First-principles data

When an Au atom occupying a Ni lattice site (site 3 of 3) in Ni7Nb [No. 187] (1 in 21) is calculated with MACE-MPA-0 (machine-learned potential), the substitution energy E_sub is 0.59 eV.